First-principles data

SnSb3As [Cc] by r²SCAN+rVV10 => calculated E_gap 0.35 eV
Co2Zr3Sc2 [C2/m] by r2SCAN => calculated E_gap 0.00 eV
Tl2AgVSe4 [Fddd] by r²SCAN+rVV10 => calculated E_gap 1.11 eV
Ru2Sr4O9 [P321] by HSE06 => calculated E_gap 2.74 eV
LiMnC2O6 [P-1] by r²SCAN+U => calculated E_gap 1.48 eV
AlLuO3 [P6_3/mmc] by r2SCAN => calculated E_gap 4.20 eV
Ag3Br2F [Cmc2_1] by HSE06 => calculated E_gap 1.64 eV
Co4Sr3BaO12 [P1] by HSE06 => calculated E_gap 2.85 eV
MgH4C4O6 [I222] by HSE06 => calculated E_gap 6.22 eV
GaZnMg2Sr [I4mm] by r2SCAN => calculated E_gap 0.00 eV
Sc6PS4 [Cmcm] by HSE06 => calculated E_gap 0.00 eV
Rb3Cs5Cl8 [R-3m] by HSE06 => calculated E_gap 6.20 eV